{"compound": "clean (0001) surface of ruthenium", "system": "surface Ru atom (bonded to H and 9 Ru; level with the adsorbate-free surface's top heavy atom; one of 2 alike) beside the adsorbed product of the step NH2* → NH* + H* (earlier: NH2 is adsorbed alone), at a coverage of 0.99/nm²", "method": "r2SCAN on r2SCAN+rVV10 geometries", "remark": "the product may have lower forms", "net Bader charge of the ruthenium atom in the ground state [e]": 0.01, "Bader charge on Ru in the core-hole state, including the charge of the hole [e]": -0.27}
{"compound": "bare RuAl(110)", "system": "surface Ru atom (bonded to 6 Al and 4 Ru, and to O of the adsorbate; level with the adsorbate-free surface's top heavy atom; one of 2 alike) beside reacted RuO4 (split into O2Ru (on Al and Ru) and 2 × O (on Al and Ru)), coverage 1.00 per nm²", "method": "r2SCAN on r2SCAN+rVV10 geometries", "remark": "other products may be lower", "net Bader charge of the ruthenium atom in the ground state [e]": -1.27, "Bader charge on Ru in the core-hole state, including the charge of the hole [e]": -1.20, "peak-to-peak variation of the initial-state ruthenium 3d5/2 shift among like atoms [eV]": 0.09}